Compound & Method & Remark & Theoretical slab gap [eV] \\
\hline
amorphous SiO2/predominantly crystalline HfO2 with an oxide layer of 75% barium and 25% europium & r2SCAN with HSE06's opening & a learned potential made the glass; 4f levels left out & 4.658 \\
amorphous SiO2/predominantly crystalline HfO2 with an oxide layer of 50% lithium and 50% tantalum & r2SCAN with HSE06's opening & a learned potential made the glass & 4.756 \\
amorphous SiO2/largely crystalline HfO2 with a layer of Pa-Ta oxide containing 50% Pa and 50% Ta at a coverage of 3.6×10¹⁴ cations/cm² & r2SCAN with HSE06's opening & a learned potential made the glass; this method failed its lab check & 4.385 \\
amorphous SiO2/predominantly crystalline HfO2 with an oxide layer of 75% niobium and 25% lanthanum & r2SCAN with HSE06's opening & a learned potential made the glass & 4.248 \\
amorphous SiO2/largely crystalline HfO2 with a layer of Ba-Y oxide containing 50% Ba and 50% Y at a coverage of 3.6×10¹⁴ cations/cm² & r2SCAN with HSE06's opening & a learned potential made the glass; this method failed its lab check & 5.049 \\
amorphous SiO2/largely crystalline HfO2 with an oxide layer of 75% Sc and 25% In & r2SCAN with HSE06's opening & a learned potential made the glass & 4.730 \\
amorphous SiO2/predominantly crystalline HfO2 with an oxide layer of 50% cerium and 50% scandium & r2SCAN with HSE06's opening & a learned potential made the glass & 2.770 \\
amorphous SiO2/predominantly crystalline HfO2 with an oxide layer of 75% tantalum and 25% calcium & r2SCAN with HSE06's opening & a learned potential made the glass & 4.738 \\
amorphous SiO2/predominantly crystalline HfO2 with an oxide layer of 75% germanium and 25% cerium & r2SCAN with HSE06's opening & a learned potential made the glass & 2.696 \\
amorphous SiO2/predominantly crystalline HfO2 with an oxide layer of 50% lanthanum and 50% zirconium & r2SCAN with HSE06's opening & a learned potential made the glass & 5.050 \\
amorphous SiO2/predominantly crystalline HfO2 with an oxide layer of 50% beryllium and 50% cesium & r2SCAN with HSE06's opening & a learned potential made the glass & 4.540 \\
amorphous SiO2/predominantly crystalline HfO2 with an oxide layer of 75% gadolinium and 25% radium & r2SCAN with HSE06's opening & a learned potential made the glass; 4f levels left out & 4.815 \\
amorphous SiO2/largely crystalline HfO2 with an oxide layer of 50% Al and 50% Lu & r2SCAN with HSE06's opening & a learned potential made the glass & 4.948 \\
amorphous SiO2/predominantly crystalline HfO2 with an oxide layer of 75% thallium and 25% aluminum & r2SCAN with HSE06's opening & a learned potential made the glass & 3.914 \\
amorphous SiO2/predominantly crystalline HfO2 with an oxide layer of 50% indium and 50% molybdenum & r2SCAN with HSE06's opening & a learned potential made the glass & 3.318 \\
amorphous SiO2/predominantly crystalline HfO2 with an oxide layer of 75% indium and 25% magnesium & r2SCAN with HSE06's opening & a learned potential made the glass & 3.983 \\
amorphous SiO2/largely crystalline HfO2 with an oxide layer of 75% Sn and 25% Nd & r2SCAN with HSE06's opening & a learned potential made the glass; 4f levels left out & 3.782 \\
amorphous SiO2/predominantly crystalline HfO2 with an oxide layer of 50% lithium and 50% uranium & r2SCAN with HSE06's opening & a learned potential made the glass & 2.738 \\
amorphous SiO2/predominantly crystalline HfO2 with an oxide layer of 50% scandium and 50% technetium & r2SCAN with HSE06's opening & a learned potential made the glass & 2.061 \\
amorphous SiO2/largely crystalline HfO2 with an oxide layer of 50% Dy and 50% Gd & r2SCAN with HSE06's opening & a learned potential made the glass; 4f levels left out & 4.994 \\
amorphous-SiO2/mostly crystalline HfO2 interface with a layer of titanium oxide & r2SCAN with HSE06's opening & a learned potential made the glass & 4.282 \\
amorphous SiO2/largely crystalline HfO2 with an oxide layer of 75% Ca and 25% Zr & r2SCAN with HSE06's opening & a learned potential made the glass & 4.996 \\
amorphous SiO2/largely crystalline HfO2 with an oxide layer of 75% Al and 25% Sc & r2SCAN with HSE06's opening & a learned potential made the glass & 4.956 \\
amorphous SiO2/largely crystalline HfO2 with an oxide layer of 75% Ta and 25% Mg & r2SCAN with HSE06's opening & a learned potential made the glass & 4.735 \\